First-principles data

[mBEEF] TaNb3C2 (Pmn21), neutral Nb vacancy (site 1 of 3), 24-atom cell: DOS within ~0.4 eV of E_F = 0.498 states/eV per atom
[HSE06] W4Ir5Zn (P4/mmm), (101) surface, 11.0 Å film: DOS within ~0.2 eV of E_F = 0.516 states/eV per atom
[r2SCAN] Sr2OsH6 (Fm-3m), point defect V_Sr (q = 0), supercell of 72 atoms: total magnetization of the cell = 2 Bohr magnetons
[r2SCAN] FeCo5Ni2 (I4/mmm): DOS within ~0.2 eV of E_F = 0.940 states/eV per atom, spin polarization around the Fermi energy = -71.68 %, largest local spin magnetic moment μ_spin = 2.900 Bohr magnetons
[r2SCAN+SOC] Ru2PtGa4 (I4/mmm): DOS within ~0.4 eV of E_F = 0.377 states/eV per atom
[PBEsol] TaPd2Au (Fmmm): DOS within ~0.4 eV of E_F = 0.565 states/eV per atom, Hill-averaged shear modulus G_H = 84.92 GPa, isotropic Young's modulus in the Voigt–Reuss–Hill (VRH) scheme = 227.1 GPa, ν (Hill average) = 0.337, longitudinal sound velocity v_l (polycrystalline) = 4.673 km/s, S-wave velocity of the polycrystalline material = 2.318 km/s
[HSE03] Mn3N2, (101) slab, roughly 11 Å in thickness, outermost Mn sites occupied by Co: total magnetic moment per atom = 1.69 μB/atom
[v2-sregTM] α-cristobalite BeF2(001) surface, 8.3 Å thick layer: IP = 9.51 eV
[r2SCAN+D3(BJ)] Ca5MgTe4S2 (C2/m) (remark: doubtful: it includes the strain energy of another functional's geometry): mixing enthalpy with respect to C2/m Ca5MgS6 and C2/m Ca5MgTe6 = 54.25 meV atom⁻¹
[HSE06] ScRhNi2B (P4/mmm), neutral B vacancy, 30-atom cell: DOS within ~0.4 eV of E_F = 0.345 states/eV per atom
[PBEsol] B4P3Sb (Amm2), neutral P vacancy (site 1 of 2), 64-atom cell, from the pure elements: ΔE_f = 2.04 eV
[r2SCAN] CaMgF4(110) surface (C2/c), 9.6 Å thick layer: specific surface energy = 0.76 J/m2